Simulation summary

Calculations on CuSe₄S₂Br₂ (P1̄, no. 2) with HSE yield a calculated VBM–CBM gap of 1.3 eV.
With r²SCAN, we obtain for Zr2TiPd4As4 (Pm) a ħω_p of 1.09 eV, a √⟨v_F²⟩ of 2.45 ×10⁵ m/s, a ρλ of 109 ×10⁻¹⁶ Ω m², an ω_p,min of 0.89 eV, an ω_p,max of 1.20 eV and a product of resistivity and electron mean free path along the most favourable axis of 87.6 ×10⁻¹⁶ Ω m².
Calculations on C12H21NO4 (P1) with r2SCAN+rVV10 yield an elastic constant C11 of 14.1 GPa, an elastic constant C12 of 7.2 GPa, an elastic constant C13 of 7.3 GPa, an elastic constant C22 of 26.5 GPa, an elastic constant C23 of 4.4 GPa and an elastic constant C33 of 21.0 GPa.
Calculations on Ti₃IrSe₆ (R3̄, no. 148) with r²SCAN yield a ΔH_f of -1.1 eV/atom.
With r2SCAN+U, we obtain for LiFeMo₂O₈ (P1̄, no. 2) a band gap pressure coefficient of -23.2 meV/GPa, a calculated slope of E_g versus the natural logarithm of volume of 0.91 eV, a log-log slope of magnetic moment versus volume of 0.10 and a bulk modulus of elasticity of 39.1 GPa.
Calculations on V₈W₃Al (R3m, no. 160) with r²SCAN yield a density of states at the Fermi energy including spin-orbit interaction of 0.91 per eV per atom and an atomisation energy per atom including spin-orbit effects of 5.32 eV/atom.
With r²SCAN, we obtain for Sc₆In₅Sn (Immm, no. 71) a g(E_F) of 0.56 per eV per atom.
With r²SCAN, we obtain for dipotassium rhodizonate (KC₃O₃) an elastic constant C44 of 3.3 GPa, an elastic constant C55 of 10.8 GPa and an elastic constant C66 of 6.9 GPa.